| Crystal | Space group | Functional | net magnetization [μB per atom] |
|---|---|---|---|
| Fe$_6$InSi | P$\bar{6}$m2 | WC | 1.61 |
| Fe2Ni7 | P-62m | GGA-PBEsol | 1.05 |